DFT results

VFeO3 (R3), on the lattice of CrFeO3
functional: DFT (PBEsol)
theoretical band-gap energy: 0.00 eV

WMoS3Se, sheet
functional: HSE03
remark: doubtful
electron affinity: 4.20 eV